DFT results

crystal & symmetry & system & functional & result \\
\hline
monoclinic Y5Ga3 & C2/m & - & r2SCAN meta-GGA & lattice constant a 8.614 Å; lattice constant b 14.76 Å; lattice constant c 6.599 Å \\
(100) tetragonal BaSe2S surface & P-42_1m & 3.5 Å film & HSE06 hybrid DFT & calculated band gap 1.70 eV \\